DFT results

InGaZnO4 with an amorphous structure, O atom (neighbours Ga at 1.83 Å (which has 4 O), Zn at 1.93 Å (4 O), Zn at 1.98 Å (5 O); 3.64 Å from the defect) at an O vacancy with one H 4.0 Å away (charge -1; as H on metal; the missing O was bonded to 1 In, 1 Ga and 1 Zn; the metals nearest to the vacant site are Ga at 1.4 Å, In at 1.7 Å, Zn at 2.2 Å, Zn at 3.3 Å and In at 3.5 Å) | LAK on r2SCAN geometries (remark: such values missed their lab check; a learned potential made the glass; metals trap two of the electrons, and in HSE06 such forms are almost never as stable as charge +1) | ¹⁷O C_Q 4.25 MHz | electric field gradient asymmetry parameter 0.36
amorphous Ga-Zn-O with Ga:Zn = 1:2, O atom (bonded to 1 Ga and 3 Zn; 3.27 Å from the defect) at interstitial H (charge -1; as a hydroxyl; nearest metals Zn at 2.2 Å, Zn at 2.4 Å, Zn at 2.5 Å, Zn at 2.6 Å and Zn at 2.7 Å) | LAK on r2SCAN geometries (remark: such values missed their lab check; a learned potential made the glass; metals trap two of the electrons, and in HSE06 such forms are almost never as stable as charge +1; includes a lasting rearrangement of the glass) | ¹⁷O C_Q -2.16 MHz
amorphous Ga-Zn-O with Ga:Zn = 5:1, O atom (bonded to 2 Ga and 1 Zn; 3.23 Å from the defect) at an O vacancy (charge +2; the missing O was bonded to 3 Ga; nearest metals Ga at 1.9 Å, Ga at 2.8 Å, Ga at 2.9 Å, Ga at 3.1 Å and Ga at 3.6 Å) | r2SCAN (remark: such values missed their lab check; a learned potential made the glass; includes a lasting rearrangement of the glass) | ¹⁷O C_Q 6.25 MHz | electric field gradient asymmetry parameter 0.31
In-Ga-Zn oxide (amorphous, 2:3:1 metal atomic ratio), O atom (bonded to 2 Ga and 1 Zn; 2.86 Å from the defect) at an O vacancy holding one H (charge +1; as H on metal; the missing O was bonded to 2 In and 2 Ga; nearest metals Ga at 1.9 Å, In at 2.3 Å, Ga at 2.5 Å, In at 2.8 Å and Ga at 3.6 Å) | HSE06 on r2SCAN geometries (remark: such values missed their lab check; a learned potential made the glass) | ¹⁷O C_Q 5.88 MHz
amorphous In-Zn-O with In:Zn = 1:5, O atom (bonded to 4 Zn at 1.93 to 2.07 Å), defect-free, quenched sample 5 | LAK on r2SCAN geometries (remark: such values missed their lab check; a learned potential made the glass) | ¹⁷O C_Q 2.40 MHz
amorphous Ga2O3, O atom (bonded to 3 Ga; 3.35 Å from the defect) at interstitial H (charge -1; as a hydroxyl; nearest metals Ga at 2.4 Å, Ga at 2.5 Å, Ga at 2.7 Å, Ga at 3.3 Å and Ga at 3.3 Å) | r2SCAN (remark: such values missed their lab check; a learned potential made the glass; metals trap two of the electrons; includes a lasting rearrangement of the glass; the sign means little, as η is near 1) | ¹⁷O C_Q -4.01 MHz | electric field gradient asymmetry parameter 0.91
amorphous In-Zn oxide (In:Zn = 1:1), O atom (bonded to 1 In and 3 Zn at 1.90 to 2.13 Å), defect-free, quenched sample 7 | r2SCAN with semicore states (remark: such values missed their lab check; a learned potential made the glass; the sign means little, as η is near 1) | ¹⁷O C_Q -1.02 MHz
amorphous In-Ga-Zn oxide (In:Ga:Zn = 4:1:1), O atom (bonded to 3 In; 2.29 Å from the defect) at interstitial H (charge -1; as a hydroxyl; nearest metals Zn at 2.4 Å, In at 2.6 Å, In at 2.7 Å, In at 3.0 Å and In at 3.3 Å) | r2SCAN (remark: such values missed their lab check; a learned potential made the glass; metals trap two of the electrons, and in HSE06 such forms are almost never as stable as charge +1; includes a lasting rearrangement of the glass) | ¹⁷O C_Q 5.14 MHz | electric field gradient asymmetry parameter 0.32
amorphous Ga-Zn oxide (Ga:Zn = 1:5), O atom (neighbours Ga at 1.88 Å (which has 4 O), Zn at 1.95 Å (4 O), Zn at 1.99 Å (4 O), Zn at 2.24 Å (5 O); 2.49 Å from the defect) at an O vacancy with one H 2.4 Å away (charge -1; as H on metal; the missing O was bonded to 4 Zn; the metals nearest to the vacant site are Zn at 1.6 Å, Zn at 1.6 Å, Zn at 1.8 Å, Zn at 2.3 Å and Zn at 3.2 Å) | LAK on r2SCAN geometries (remark: such values missed their lab check; a learned potential made the glass; the structure isn't a minimum in HSE06; it may ionize in a larger cell; metals trap two of the electrons, and in HSE06 such forms are almost never as stable as charge +1) | ¹⁷O C_Q -3.19 MHz | electric field gradient asymmetry parameter 0.49
In-Ga-Zn oxide (amorphous, 4:2:3 metal atomic ratio), O atom (bonded to 2 In and 1 Zn; 2.99 Å from the defect) at an O vacancy with one H 3.4 Å away (charge -1; as H on metal; the missing O was bonded to 1 In, 1 Ga and 2 Zn; the metals nearest to the vacant site are In at 1.4 Å, In at 2.1 Å, In at 2.1 Å, Zn at 3.0 Å and Ga at 3.4 Å) | LAK on r2SCAN geometries (remark: such values missed their lab check; a learned potential made the glass; metals trap two of the electrons, and in HSE06 such forms are almost never as stable as charge +1) | ¹⁷O C_Q 5.83 MHz
amorphous Ga-Zn-O with Ga:Zn = 2:1, O atom (bonded to 2 Ga and 1 Zn; 3.07 Å from the defect) at interstitial H (charge +1; as a hydroxyl; nearest metals Ga at 2.4 Å, Ga at 2.6 Å, Zn at 2.6 Å, Ga at 2.6 Å and Zn at 3.2 Å) | LAK on r2SCAN geometries (remark: such values missed their lab check; a learned potential made the glass) | ¹⁷O C_Q 5.14 MHz
In-Ga-Zn oxide (amorphous, 1:4:1 metal atomic ratio), O atom (bonded to 1 In and 2 Ga; 2.93 Å from the defect) at an O vacancy holding two H (charge +2; as one H on metal and a hydroxyl; the missing O was bonded to 1 In, 1 Ga and 1 Zn; nearest metals Ga at 2.0 Å, In at 2.2 Å, Zn at 2.2 Å, Ga at 3.2 Å and Ga at 3.8 Å) | LAK on r2SCAN geometries (remark: such values missed their lab check; a learned potential made the glass) | ¹⁷O C_Q 5.43 MHz